Computed values

crystal  space group  system  theory  result
Sc3AlN4  Cmmm  -0.5% biaxial strain in the (001) plane  PET-OMat-S (machine-learned potential)  E_strained − E_unstrained 0.794 meV per atom; average in-plane stress (tensile positive) -2.342 GPa
K₄SiGeP₄  I222  -2% uniaxial strain parallel to [001]  r²SCAN  E_strained − E_unstrained 1.591 meV per atom; uniaxial tensile stress (negative in compression) -0.938 GPa
Zn₂Cd₄SeTe₅  P3m1  -3% biaxial strain parallel to (0001)  GGA-PBEsol  E_strained − E_unstrained 14.54 meV per atom; average in-plane stress (tensile positive) -2.576 GPa
CaMgPH  R-3m  +2% biaxial strain in the (11-20) plane  GGA-PBEsol  E_strained − E_unstrained 4.536 meV per atom; average in-plane stress (tensile positive) 1.947 GPa
moissanite-6H (silicon carbide)  -  (0001) plane strained biaxially by +2.4%, remaining dimensions unchanged  WC  E_strained − E_unstrained 21.23 meV per atom; average in-plane stress (tensile positive) 13.10 GPa
ScGaAlN₃  P3m1  (0001) plane strained biaxially by +1.5%, remaining dimensions unchanged  PET-MAD-S 1.6 (machine-learned potential)  E_strained − E_unstrained 8.177 meV per atom; average in-plane stress (tensile positive) 8.807 GPa
Sr₅MgS₆  C2/m  +2.4% uniaxial strain parallel to [010]  r²SCAN  E_strained − E_unstrained 3.614 meV per atom; uniaxial tensile stress (negative in compression) 1.844 GPa
BaMgAl3  I-4m2  -1% uniaxial strain along [100]  SevenNet-l3i5 (machine-learned potential)  E_strained − E_unstrained 0.355 meV per atom; uniaxial tensile stress (negative in compression) -0.452 GPa
CsAlS2  C2/c  +1.6% uniaxial strain along [010]  rev-vdW-DF2  E_strained − E_unstrained 0.488 meV per atom; uniaxial tensile stress (negative in compression) 0.320 GPa
ScInAl₂N₄  C2/m  -1% biaxial strain parallel to (001)  r²SCAN  E_strained − E_unstrained 3.087 meV per atom; average in-plane stress (tensile positive) -4.697 GPa
TiTa₄  R3̄m  -1.2% biaxial strain parallel to (0001)  PET-OMAD-S (machine-learned potential)  E_strained − E_unstrained 2.340 meV per atom; average in-plane stress (tensile positive) -1.816 GPa
cinnabar-type mercury selenide  -  -1.5% biaxial strain parallel to (112̄0)  MACE-MPA-0+D3(BJ) (machine-learned potential)  E_strained − E_unstrained 2.253 meV per atom; average in-plane stress (tensile positive) -0.923 GPa
LaLuCu2O2Se2  P4mm  -2.4% uniaxial strain along [100]  PET-MAD-S 1.6 (machine-learned potential)  E_strained − E_unstrained 4.041 meV per atom; uniaxial tensile stress (negative in compression) -3.243 GPa
Al₂Se₅  I4/m  -1% biaxial strain parallel to (001)  r2SCAN+D3(BJ)-ATM  E_strained − E_unstrained 0.808 meV per atom; average in-plane stress (tensile positive) -0.550 GPa
ordered Ge₀.₂₅Si₀.₇₅  Pmma  -1% uniaxial strain parallel to [100]  GFN1-xTB (tight binding)  E_strained − E_unstrained 0.843 meV per atom; uniaxial tensile stress (negative in compression) -1.199 GPa
Cd₅ZnSSe₅  R3  (0001) plane strained biaxially by +1%, remaining dimensions unchanged  r2SCAN+rVV10  E_strained − E_unstrained 2.127 meV per atom; average in-plane stress (tensile positive) 1.244 GPa